Computed values

r²SCAN+U+rVV10 gives Ge2MoF8 (P-1) an electric field gradient Vzz at Ge of -20.0 ×10²¹ V/m², a Ge-site field-gradient asymmetry parameter of 0.29, a magnitude of CQ(Ge) of 95.0 MHz, a highest ν_NQR(Ge) of 15.7 MHz, an electric field gradient Vzz at Mo of 10.5 ×10²¹ V/m² and a Mo-site field-gradient asymmetry parameter of 0.49. r2SCAN meta-GGA gives BaTb2ZnO5 (Pnma, #62) an elastic stiffness C11 of 247 GPa, an elastic stiffness C12 of 75.5 GPa, an elastic stiffness C13 of 99.4 GPa, an elastic stiffness C22 of 299 GPa, an elastic stiffness C23 of 73.5 GPa and an elastic stiffness C33 of 218 GPa. r2SCAN meta-GGA gives BaPb(BO3)2 (R-3, #148) an E_hull of 0.0 meV atom⁻¹, a crystal binding energy relative to isolated atoms of 5.75 eV per atom, a crystal density of 5.59 g/cm^3 and a formation energy with SOC of -2.297 eV per atom. r2SCAN meta-GGA gives Ta4SiSe8 (F-43m, #216) an absorption cross section per unit volume of a small sphere in water from 400 to 700 nm of 11 μm²/μm³ and an absorption cross section per unit volume of a small sphere in water from 700 to 1350 nm of 4.0 μm²/μm³. r2SCAN meta-GGA predicts that SrCuScS3 (Cmcm, #63) has an elastic stiffness C11 of 152 GPa, an elastic stiffness C12 of 41.7 GPa, an elastic stiffness C13 of 30.3 GPa, an elastic stiffness C22 of 107 GPa, an elastic stiffness C23 of 35.0 GPa and an elastic stiffness C33 of 132 GPa. r2SCAN meta-GGA gives Ti4GaSbN2 (P-6m2, #187) a n(Sb 5s) per atom summed over filled states of 1.6, an occupied Sb 5s band centre relative to EF of -10.49 eV, a n(Sb 5p) per atom summed over filled states of 3.4, an occupied Sb 5p band centre relative to EF of -4.32 eV, a n(N 2p) per atom summed over filled states of 4.1 and an occupied N 2p band centre relative to EF of -5.60 eV. r²SCAN+rVV10 predicts that Sr5Sn2Bi6 (Pbam, #55) has a n(Sn 5s) per atom summed over filled states of 1.5, an occupied Sn 5s band centre relative to EF of -7.63 eV, a n(Sn 5p) per atom summed over filled states of 2.6, a n(Bi 6s) per atom summed over filled states of 1.8, an occupied Bi 6s band centre relative to EF of -10.72 eV and a n(Bi 6p) per atom summed over filled states of 4.2. r²SCAN + spin-orbit coupling gives ThHTeI (R3m) a r2SCAN gap with SOC of 1.94 eV. r2SCAN meta-GGA predicts that CoZnGa4 (Ibam, #72) has a ⟨V_Bader⟩(Co) of 12.4 Å^3, a ⟨V_Bader⟩(Zn) of 17.7 Å^3 and a ⟨V_Bader⟩(Ga) of 17.4 Å^3. r²SCAN+rVV10 gives C15H12Cl2N2O2 (P-1, #2) a ΔEf of -0.11 eV per atom. r²SCAN+rVV10 predicts that C18H6F10 (P-1, #2) has an effective mass mn* for electrons 9° away from [1−11] of 1.0 mₑ, an effective mass mn* for electrons 12° away from [10−1] of 15 mₑ and an effective mass mn* for electrons 9° away from [110] of 22 mₑ. r2SCAN meta-GGA predicts that AgMnSe2 (P-3m1, #164) has an intraband plasma frequency of 2.87 eV, a r.m.s. Fermi speed of 4.29 ×10⁵ m/s, a resistivity–mean free path product (ρλ) of 29.5 ×10⁻¹⁶ Ω m², a smallest intraband plasma frequency of 2.48 eV, a largest principal value of ωp of 3.53 eV and a best-axis ρλ of 19.7 ×10⁻¹⁶ Ω m². r2SCAN meta-GGA gives NaBaScF6 (P-31c, #163) an electron band mass of 7.40 mₑ. r²SCAN+rVV10 gives K2Au2PaTe4 (C2/m, #12) an occupied Pa 5f band center relative to the valence band maximum of -0.72 eV, a n(Te 5s) per atom summed over filled states of 1.8, an occupied Te 5s band center relative to the valence band maximum of -11.31 eV, a n(Te 5p) per atom summed over filled states of 4.5 and an occupied Te 5p band center relative to the valence band maximum of -2.62 eV. r²SCAN shifted to the HSE06 gap predicts that FrLi2H3 (Cmcm, #63) has a long-wavelength index of refraction of 1.67, an electronic part of the relative permittivity (εel) of 2.80, a refractive index at a wavelength of 589 nm of 1.72, a Δn (long-wavelength limit) of 0.012, a double refraction for 589 nm light of 0.011 and an Abbe number (νd) of 21. r2SCAN meta-GGA gives Rb2CrPu3O12 (C2/m, #12) an E_hull of 157 meV atom⁻¹, a crystal binding energy relative to isolated atoms of 5.18 eV per atom, a crystal density of 6.32 g/cm^3 and a formation energy with SOC of -2.559 eV per atom. r2SCAN meta-GGA gives ScRhGa3 (Pm-3m) a n(Sc 3d) per atom summed over filled states of 2.0, an occupied Sc 3d band centre relative to EF of -2.37 eV, a n(Rh 4d) per atom summed over filled states of 8.3, an occupied Rh 4d band centre relative to EF of -3.07 eV, a n(Ga 4s) per atom summed over filled states of 1.1 and an occupied Ga 4s band centre relative to EF of -7.04 eV. r2SCAN meta-GGA gives ZrTiMoIr (F-43m) a ΔEf of -0.58 eV per atom. r2SCAN meta-GGA predicts that BaLaZnRuO6 (I-4, #82) has a n(Ba 5p) per atom summed over filled states of 5.9, an occupied Ba 5p band center relative to the valence band maximum of -10.56 eV, a n(La 5d) per atom summed over filled states of 1.1, an occupied La 5d band center relative to the valence band maximum of -3.16 eV, a n(La 4f) per atom summed over filled states of 0.2 and an occupied La 4f band center relative to the valence band maximum of -2.26 eV. r²SCAN+rVV10 gives Y5SnTe5 (C2/m, #12) an incompressibility of 52 GPa. r2SCAN meta-GGA predicts that Sc2Fe2Ga (Immm, #71) has a bulk resistivity times mean free path along the axis where the product is largest of 29.4 ×10⁻¹⁶ Ω m². r2SCAN meta-GGA predicts that La2AuGa (P21/m, #11) has a bulk resistivity times mean free path along the axis where the product is largest of 35.8 ×10⁻¹⁶ Ω m². r²SCAN+U predicts that Magnéli phase V5O9 has a ⟨V_Bader⟩(V) of 7.3 Å^3 and a ⟨V_Bader⟩(O) of 11.7 Å^3. r2SCAN meta-GGA predicts that Sc3Mn3Al7Si5 (P63/mmc) has a modulus of rigidity of 111 GPa, a Young's modulus of 257 GPa, a Poisson's coefficient ν of 0.16, a crystal density of 3.95 g/cm^3, a bulk modulus of 126 GPa and a universal anisotropy index (5G_V/GR + KV/KR − 6) of 0.01. r²SCAN+U predicts that La3MoO6 (R-3) has an elastic stiffness C15 of 4.5 GPa. r2SCAN meta-GGA predicts that Nb14RhIr (Cmmm) has a bandwidth of hyperbolic dispersion of 0.00 eV and an interband ε2 averaged over 800–2500 nm of 62. r2SCAN meta-GGA predicts that the 99Ru Mössbauer spectrum of ZrRuGe2 (Pbam) has an average Mössbauer isomer shift (IS) referenced to ruthenium metal of -0.47 mm/s. r2SCAN meta-GGA gives Y4BiN3 (P63/mmc, #194) a cell volume per atom of 17.8 Å³/atom. HSE06 hybrid DFT gives MgIn2As2 (P63/mmc) a calculated band gap of 0.00 eV. r2SCAN meta-GGA predicts that ScZrPd2Zn2 (P-3m1, #164) has a ⟨V_Bader⟩(Sc) of 11.1 Å^3, a ⟨V_Bader⟩(Zr) of 14.8 Å^3, a ⟨V_Bader⟩(Pd) of 22.2 Å^3 and a ⟨V_Bader⟩(Zn) of 15.4 Å^3. r2SCAN meta-GGA gives MnFe2PtN (P4/mmm, #123) an electric field gradient Vzz at N of 0.13 ×10²¹ V/m², a N-site field-gradient asymmetry parameter of 0.00, a magnitude of CQ(N) of 0.065 MHz and a highest ν_NQR(N) of 0.049 MHz. r²SCAN+U predicts that SrCuF4 (I41/a) has a largest local spin moment inside an integration sphere of 0.80 μ_B.